- tetragonal Ir2SnU2 (P4/mbm), (100) surface, 3.8 Å film: BEEF-vdW magnetic moment 0.84 μB per atom
- trigonal Al3Hf3PdRh2 (P31m), neutral point defect Rh_Al, 27-atom cell: HSE12s density of electronic states g(E) within roughly 0.4 eV on either side of the Fermi level 0.460 states/eV per atom
- orthorhombic In2MoO8Sb (Cmmm), neutral point defect V_O (next to 1 Mo), 24-atom cell: r2SCAN+D3(BJ) (remark: not the ground state) cell spin magnetic moment 2 Bohr magnetons, highest spin moment of any atom 0.569 Bohr magnetons
- monoclinic Co2Ni5Pt2 (C2/m), (100) surface, 10.2 Å film: WC density of electronic states g(E) within roughly 0.2 eV on either side of the Fermi level 1.404 states/eV per atom, spin polarization around the Fermi energy -74.60 %, highest spin moment of any atom 1.984 Bohr magnetons
- orthorhombic Cu5Ni2 (Immm): GGA-PBEsol density of electronic states g(E) within roughly 0.4 eV on either side of the Fermi level 0.710 states/eV per atom
- 1T-niobium diselenide (P-3m1), point defect Zn_Nb, 1 in 9: GFN1-xTB (tight binding) (remark: doubtful: it relaxed to a cell whose proportions differ from the given one's by over 8%) density of electronic states g(E) within roughly 0.4 eV on either side of the Fermi level 0.949 states/eV per atom
- rhombohedral BiSc2Se (R3m), neutral point defect V_Sc (site 2 of 2), 28-atom cell: r2SCAN meta-GGA mean outward relaxation of the nearest neighbours around the defect 0.020 Å, greatest distance moved by any host atom 0.076 Å
- monoclinic Cd4MgS8Zn3 (Cm), neutral point defect Zn_Cd (site 3 of 4), 32-atom cell: HSE06 hybrid DFT mean outward relaxation of the nearest neighbours around the defect -0.142 Å, greatest distance moved by any host atom 0.171 Å